We ran DFT-r2SCAN on tetragonal CrNi2Pd (P4/mmm) and found that its mean atoms-in-molecules (AIM) charge on Cr is 0.67 e, its mean atoms-in-molecules (AIM) charge on Ni is -0.21 e and its mean atoms-in-molecules (AIM) charge on Pd is -0.25 e.

When orthorhombic Ca2In (Pnma) is calculated with DFT-r2SCAN, the mean atoms-in-molecules (AIM) charge on Ca is 1.26 e and the mean atoms-in-molecules (AIM) charge on In is -2.52 e.

We ran DFT-r2SCAN on RuCuAl2 (Cmme) and found that its mean atoms-in-molecules (AIM) charge on Ru is -2.93 e, its mean atoms-in-molecules (AIM) charge on Cu is -0.75 e and its mean atoms-in-molecules (AIM) charge on Al is 1.84 e.

We ran DFT-r2SCAN on La6Rh2IrPt (R3) and found that its mean atoms-in-molecules (AIM) charge on La is 1.21 e, its mean atoms-in-molecules (AIM) charge on Rh is -1.72 e, its mean atoms-in-molecules (AIM) charge on Ir is -2.00 e and its mean atoms-in-molecules (AIM) charge on Pt is -1.81 e.

When monoclinic GeN4Sr4 (P2_1/c) is calculated with DFT-r2SCAN, the mean atoms-in-molecules (AIM) charge on Sr is 1.42 e, the mean atoms-in-molecules (AIM) charge on Ge is 1.74 e and the mean atoms-in-molecules (AIM) charge on N is -1.86 e.

We ran r2SCAN+rVV10 on monoclinic C9H14O2 (P2_1) and found that its mean atoms-in-molecules (AIM) charge on C is 0.17 e, its mean atoms-in-molecules (AIM) charge on H is 0.06 e and its mean atoms-in-molecules (AIM) charge on O is -1.21 e.

When Cu3Ga7Se12 (Cm) is calculated with DFT-r2SCAN, the mean atoms-in-molecules (AIM) charge on Cu is 0.41 e, the mean atoms-in-molecules (AIM) charge on Ga is 1.05 e and the mean atoms-in-molecules (AIM) charge on Se is -0.72 e.

When orthorhombic GaPt2Zr (Cmcm) is calculated with DFT-r2SCAN, the mean atoms-in-molecules (AIM) charge on Pt is -1.15 e, the mean atoms-in-molecules (AIM) charge on Zr is 1.87 e and the mean atoms-in-molecules (AIM) charge on Ga is 0.43 e.

When orthorhombic B4NbTa (Immm) is calculated with DFT-r2SCAN, the mean atoms-in-molecules (AIM) charge on Ta is 1.55 e, the mean atoms-in-molecules (AIM) charge on Nb is 1.39 e and the mean atoms-in-molecules (AIM) charge on B is -0.74 e.

We ran DFT-r2SCAN on tetragonal CuF5Rb (P4/mmm) and found that its mean atoms-in-molecules (AIM) charge on Rb is 0.95 e, its mean atoms-in-molecules (AIM) charge on Cu is 1.84 e and its mean atoms-in-molecules (AIM) charge on F is -0.56 e.

When YCoGa2 (Pnma) is calculated with DFT-r2SCAN, the mean atoms-in-molecules (AIM) charge on Y is 1.60 e, the mean atoms-in-molecules (AIM) charge on Co is -0.75 e and the mean atoms-in-molecules (AIM) charge on Ga is -0.42 e.

When rhombohedral Al3B4InO12 (R32) is calculated with DFT-r2SCAN, the mean atoms-in-molecules (AIM) charge on In is 2.04 e, the mean atoms-in-molecules (AIM) charge on Al is 2.61 e, the mean atoms-in-molecules (AIM) charge on B is 2.44 e and the mean atoms-in-molecules (AIM) charge on O is -1.63 e.

We ran r2SCAN+rVV10 on orthorhombic Br4H2Ra (Fdd2) and found that its mean atoms-in-molecules (AIM) charge on Ra is 1.63 e, its mean atoms-in-molecules (AIM) charge on H is 0.26 e and its mean atoms-in-molecules (AIM) charge on Br is -0.54 e.

When tetragonal NbPd2Rh (P4/mmm) is calculated with DFT-r2SCAN, the mean atoms-in-molecules (AIM) charge on Nb is 1.49 e, the mean atoms-in-molecules (AIM) charge on Rh is -0.53 e and the mean atoms-in-molecules (AIM) charge on Pd is -0.48 e.

When orthorhombic NaNiP2Rb (Cmcm) is calculated with DFT-r2SCAN, the mean atoms-in-molecules (AIM) charge on Rb is 0.75 e, the mean atoms-in-molecules (AIM) charge on Na is 0.83 e, the mean atoms-in-molecules (AIM) charge on Ni is 0.01 e and the mean atoms-in-molecules (AIM) charge on P is -0.80 e.

When rhombohedral B6BaIr12 (R-3m) is calculated with DFT-r2SCAN, the mean atoms-in-molecules (AIM) charge on Ba is 1.35 e, the mean atoms-in-molecules (AIM) charge on Ir is -0.20 e and the mean atoms-in-molecules (AIM) charge on B is 0.18 e.